- Si2As2H7 [P-1, no. 2], neutral Si vacancy, under silicon-rich conditions: r2SCAN meta-GGA E_f 0.15 eV
- iron thiogallate [I-4, no. 82], neutral Ga vacancy, under gallium-rich conditions: r2SCAN meta-GGA E_f 3.19 eV
- Mg4Se3S [P-43m, no. 215], neutral Mg vacancy, under magnesium-rich conditions: r2SCAN+rVV10 E_f 5.99 eV
- potassium palladium selenide K2Pd3Se4 [Fmmm, no. 69], neutral Se vacancy, under selenium-rich conditions: r2SCAN meta-GGA E_f 2.06 eV
- lithium barium bismuth selenide LiBa2BiSe [P63/mmc, no. 194], neutral Se vacancy, under selenium-rich conditions: r2SCAN+rVV10 E_f 5.13 eV
- mercury zinc telluride HgZnTe2 [I-42d, no. 122], neutral Zn vacancy, under zinc-rich conditions: r2SCAN+rVV10 E_f 1.95 eV
- Ru2Nb3O10 [Pna21], neutral O vacancy, O-rich: r2SCAN meta-GGA E_f 4.38 eV
- terbium iron selenide Tb2FeSe4 [Pnma, no. 62], neutral Tb vacancy, under terbium-rich conditions: r2SCAN meta-GGA E_f 5.48 eV
- ruthenium tantalum oxide Ru4Ta5O18 [P42/mnm, no. 136], neutral O vacancy, under oxygen-rich conditions: r2SCAN meta-GGA E_f 4.50 eV
- Tl7Ru8O28 [R-3m], neutral O vacancy, O-rich: r2SCAN meta-GGA E_f 0.11 eV
- corundum-type Mg4Ta2O9, neutral Ta vacancy, under tantalum-rich conditions: r2SCAN meta-GGA E_f 15.96 eV
- Sr-Ca-Pd compound Sr4Ca3Pd17 [P-43m, no. 215], neutral Pd vacancy, under palladium-rich conditions: r2SCAN meta-GGA E_f -0.06 eV
- RbBaSbO4 [P212121], neutral O vacancy, O-rich: r2SCAN meta-GGA E_f 2.21 eV
- V10Si3O16 [R-3m, no. 166], neutral Si vacancy, under silicon-rich conditions: r2SCAN meta-GGA E_f 0.94 eV
- NiGe(OH)6 [P21], neutral O vacancy, O-rich: r2SCANh E_f 3.82 eV
- Sc-Pd-Cu compound Sc2PdCu [Fm-3m, no. 225], neutral Cu vacancy, under copper-rich conditions: r2SCAN+rVV10 E_f 0.95 eV
- manganese titanium oxide MnTi2O4 [Pnnm, no. 58], neutral O vacancy, under oxygen-rich conditions: r2SCAN meta-GGA E_f 5.22 eV
- cerium magnesium zirconium nitride CeMgZr3N6 [P21/m, no. 11], neutral N vacancy, under nitrogen-rich conditions: r2SCAN meta-GGA E_f 0.56 eV
- thallium silver aluminum sulfide TlAg2AlS4 [I-4, no. 82], neutral Ag vacancy, under silver-rich conditions: r2SCAN+rVV10 E_f 1.14 eV
- CsNaMnAs2O6 [P21, no. 4], neutral O vacancy, under oxygen-rich conditions: r2SCAN+U E_f 2.41 eV
- dicalcium ruthenate [Pbca, no. 61], neutral O vacancy, under oxygen-rich conditions: r2SCAN meta-GGA E_f 4.02 eV
- Mn8AlSi7N16 [P-4, no. 81], neutral N vacancy, under nitrogen-rich conditions: r2SCAN meta-GGA E_f 2.81 eV
- Fe2P-type Pt2Ge [P-62m, no. 189], neutral Pt vacancy, under platinum-rich conditions: r2SCAN meta-GGA E_f 0.18 eV
- nitronium hexafluoroantimonate [Cmmm, no. 65], neutral Sb vacancy, under antimony-rich conditions: r2SCAN+rVV10 E_f 16.94 eV